| compound | case | theory | remark | result |
|---|---|---|---|---|
| monoclinic HfO2(001) after amination, with bridge-bonded NH2 at 3.8 nm⁻² and bridge-bonded OH at 3.8 nm⁻² | C atom (bonded to H and 2 C; one of 3 alike) of intact adsorbed pyridine, surface coverage 0.95 nm⁻² | PBEsol ΔSCF on r2SCAN+rVV10 geometries | its lab check passed, but had no case like this; the surface is metastable, as it has a lower form; less sure, as electrons probably drifted into a level that the hole pulls down | core-level C 1s binding energy (from the vacuum level of the adsorbate-free surface, calibrated to one measured line) 290.31 eV |
| Ir(111)-(2×2)-O (θ = 1/4, fcc sites) | C atom (bonded to H, 2 C and Ir; C-C 1.45 to 1.53 Å, C-Ir 2.17 Å) of intact adsorbed (1,3-cyclohexadiene)(methylcyclopentadienyl)iridium, surface coverage 0.98 nm⁻² | RPBE ΔSCF on r2SCAN+rVV10 geometries | its lab check passed, but had no case like this; partly dissociated, with a bond stretched by over 18%; a bond of the surface opens | core-level C 1s binding energy (from the Fermi level, calibrated to one measured line) 283.51 eV |